[DFT-r2SCAN] HT-PtTiGe: magnetization M = 0.00 μ_B/atom
[DFT-r2SCAN] Ba5GeBr5 (space group C2/m): magnetization M = 0.00 μ_B/atom
[r²SCAN+U] DyCrTeO6 (space group P-31c) (remark: 4f moments left out): magnetization M = 0.00 μ_B/atom
[rev-vdW-DF2] Bi4Pr5Te (space group I4/m) (remark: 4f moments left out): magnetization M = 0.00 μ_B/atom
[r²SCAN+U] NbFeO4 (space group C2/m): magnetization M = 0.00 μ_B/atom
[r²SCAN+rVV10] Al2ZnSe2S2 (space group C2): magnetization M = 0.00 μ_B/atom
[r²SCAN+rVV10] Pb3Na2S4 (space group C2/m): magnetization M = 0.00 μ_B/atom
[DFT-r2SCAN] anti-ThCr2Si2-type BiGd2O2: magnetization M = 0.00 μ_B/atom
[DFT-PBEsol] Sc6CP2 (space group P21/c): magnetization M = 0.00 μ_B/atom
[r²SCAN+rVV10] SnLiP (space group P63mc): magnetization M = 0.00 μ_B/atom
[DFT-HSE06] AlSiTe (space group R-3m): magnetization M = 0.00 μ_B/atom
[DFT-r2SCAN] SnLi2S3 (space group C2/c): magnetization M = 0.00 μ_B/atom
[r²SCANh] Sc3YO6 (space group P21/m): magnetization M = 0.00 μ_B/atom
[DFT-HSE06] chalcopyrite GaCuS2: magnetization M = 0.00 μ_B/atom
[r²SCAN+U] NbMnMg30O32 (space group P4/mmm) (remark: the magnetic order is undecided): magnetization M = 0.03 μ_B/atom
[DFT-r2SCAN] Zn3Au3Ag2 (space group P4mm): magnetization M = 0.00 μ_B/atom
[DFT-r2SCAN] NaRb12 (space group Im-3): magnetization M = 0.00 μ_B/atom
[DFT-r2SCAN] GaTaN2 (space group P63/mmc): magnetization M = 0.00 μ_B/atom
[DFT-r2SCAN] LaCdSbO (space group P4/nmm): magnetization M = 0.00 μ_B/atom
[DFT-r2SCAN] Ir2Gd7Se2 (space group Imm2): magnetization M = 0.00 μ_B/atom
[DFT-PBEsol] InPd2Te (space group P-6m2): magnetization M = 0.00 μ_B/atom
[DFT-r2SCAN] In5Se5Br (space group Pmn21): magnetization M = 0.00 μ_B/atom
[DFT-r2SCAN] CuAg2SbS4 (space group I-4): magnetization M = 0.00 μ_B/atom
[r²SCAN+rVV10] BiSc4Te3 (space group P-6m2): magnetization M = 0.00 μ_B/atom
[DFT-r2SCAN] Pr8Ru3Ir2 (space group C2/m) (remark: 4f moments left out): magnetization M = 0.00 μ_B/atom
[DFT-HSE06] Zn3TeSe2 (space group Imm2): magnetization M = 0.00 μ_B/atom
[DFT-r2SCAN] Ba2Ca(BO3)2 (space group R-3m): magnetization M = 0.00 μ_B/atom
[DFT-r2SCAN] MoGaGe (space group P3212): magnetization M = 0.00 μ_B/atom
[DFT-PBEsol] TlCaSr (space group Pnma): magnetization M = 0.00 μ_B/atom
[r²SCAN+rVV10] Pt3Sc5 (space group P63/mcm): magnetization M = 0.00 μ_B/atom
[DFT-r2SCAN] L12 Pd3Yb (remark: the magnetic order is undecided): magnetization M = 0.00 μ_B/atom
[r²SCAN0] trirutile Li2GeF6: magnetization M = 0.00 μ_B/atom